First-principles data

When Rb2ReBr6 (space group Fm-3m) is calculated with PET-OMat-S (machine-learned potential) (remark: not the ground state), the bulk modulus is 10 GPa.

We ran rVV10 on a neutral vacancy on the gallium sublattice (V_Ga) (site 3 of 4) in ordered GaTe0.25Se0.75 (space group No. 31) (32 atoms per supercell, pure elements as reference) (remark: doubtful) and found that its formation energy is 2.06 eV.

We ran r2SCAN meta-GGA on Al substituting for Fe in BaLa2FeS5 (space group I4/mcm) (1 in 4) and found that its substitution energy is -1.52 eV.

We ran DFT (PBEsol) on a neutral Hf-on-In antisite in Hf2InN (space group R3m) (28-atom cell) and found that its density of states within about 0.4 eV of the Fermi level is 0.441 states/eV per atom.